Computed values

Task: estimate the DFT-r2SCAN result for Fe3Au8 (C2/m, No. 12).
Answer: Au-site bond length averaged over the 12 nearest neighbours 2.852 Å

Task: estimate the DFT-PBEsol result for Co3Au7 (C2/m, No. 12).
Answer: Au-site bond length averaged over the 12 nearest neighbours 2.801 Å

Q: What does DFT-r2SCAN give for MnAu2 (C2/m, No. 12)?
A: The Au-site bond length averaged over the 12 nearest neighbours is 2.886 Å.

Q: What does DFT-PBEsol give for Ni3PtAu2Cu9 (Cm, No. 8)?
A: The Au-site bond length averaged over the 12 nearest neighbours is 2.661 Å.